{"compound": "LiBa3Nb2O11B2F", "space_group": "Amm2, no. 38", "method": "r2SCAN", "theoretical density [g/cc]": 5.01, "energy relative to competing phases [meV/atom]": 30, "cohesive energy per atom [eV atom⁻¹]": 6.32}
{"compound": "copper silicide Cu5Si3", "space_group": "Pbam, no. 55", "method": "r2SCAN", "theoretical density [g/cc]": 6.90, "energy relative to competing phases [meV/atom]": 154, "cohesive energy per atom [eV atom⁻¹]": 4.09, "DOS at E_F [per eV per atom]": 0.26}
{"compound": "RaPb2", "space_group": "P-3m1", "method": "r2SCAN", "theoretical density [g/cc]": 8.76, "energy relative to competing phases [meV/atom]": -35, "cohesive energy per atom [eV atom⁻¹]": 2.94, "DOS at E_F [per eV per atom]": 0.03}
{"compound": "La4SbO3SeF", "space_group": "P2, no. 3", "method": "r2SCAN", "theoretical density [g/cc]": 6.37, "energy relative to competing phases [meV/atom]": 31, "cohesive energy per atom [eV atom⁻¹]": 6.24}
{"compound": "In2Bi3 intermetallic", "space_group": "I-43d, no. 220", "method": "r2SCAN", "theoretical density [g/cc]": 8.72, "energy relative to competing phases [meV/atom]": 236, "cohesive energy per atom [eV atom⁻¹]": 2.16, "DOS at E_F [per eV per atom]": 0.63}
{"compound": "lithium chromium vanadium oxide Li4CrV3O8", "space_group": "R-3m, no. 166", "method": "r²SCAN+U", "theoretical density [g/cc]": 4.21, "energy relative to competing phases [meV/atom]": 5}
{"compound": "CdSb2Te4", "space_group": "R-3m, no. 166", "method": "r²SCAN+rVV10", "theoretical density [g/cc]": 6.54, "energy relative to competing phases [meV/atom]": 21, "cohesive energy per atom [eV atom⁻¹]": 2.64}
{"compound": "MgZr2N3", "space_group": "P-3m1", "method": "r2SCAN", "theoretical density [g/cc]": 5.91, "energy relative to competing phases [meV/atom]": 38, "cohesive energy per atom [eV atom⁻¹]": 6.28, "DOS at E_F [per eV per atom]": 0.18}
{"compound": "GePS", "space_group": "P2221, no. 17", "method": "r2SCAN", "theoretical density [g/cc]": 3.10, "energy relative to competing phases [meV/atom]": -16, "cohesive energy per atom [eV atom⁻¹]": 3.63}
{"compound": "Zn5N4H14O14", "space_group": "C2/m, no. 12", "method": "r²SCAN+rVV10", "theoretical density [g/cc]": 3.02, "energy relative to competing phases [meV/atom]": 112, "cohesive energy per atom [eV atom⁻¹]": 3.69}
{"compound": "2H-MoS2", "space_group": "P63/mmc", "method": "rev-vdW-DF2", "theoretical density [g/cc]": 4.95, "energy relative to competing phases [meV/atom]": -291, "experiment": "density 5.06 g/cm³ (molybdenite)"}
{"compound": "BaGe2As2", "space_group": "P42mc, no. 105", "method": "r2SCAN", "theoretical density [g/cc]": 5.34, "energy relative to competing phases [meV/atom]": -17, "cohesive energy per atom [eV atom⁻¹]": 3.73, "experiment": "density 5.37 g/cm³ (single crystal, measured density)"}
{"compound": "CuZnVO4(OH)", "space_group": "P212121", "method": "r2SCAN", "theoretical density [g/cc]": 4.41, "cohesive energy per atom [eV atom⁻¹]": 4.64}
{"compound": "GaCuSiP2S", "space_group": "P31, no. 144", "method": "r²SCAN+rVV10", "theoretical density [g/cc]": 3.85, "energy relative to competing phases [meV/atom]": 9, "cohesive energy per atom [eV atom⁻¹]": 4.15}
{"compound": "Cu3Al", "space_group": "I4/mmm", "method": "PBEsol", "theoretical density [g/cc]": 7.56, "energy relative to competing phases [meV/atom]": 1, "DOS at E_F [per eV per atom]": 0.32}
{"compound": "thallium calcium oxide Tl2Ca2O5", "space_group": "Cmcm, no. 63", "method": "r2SCAN", "theoretical density [g/cc]": 7.49, "energy relative to competing phases [meV/atom]": 18, "cohesive energy per atom [eV atom⁻¹]": 4.36}